First-principles data

Ag$_2$Cu$_3$Al$_2$ (C2/m), -3% uniaxial strain along [001] by HSE06 hybrid DFT → density of electronic states g(E) within roughly 0.2 eV on either side of the Fermi level 0.247 states/eV per atom, strain energy 2.672 meV atom⁻¹, tension-positive uniaxial stress -0.993 GPa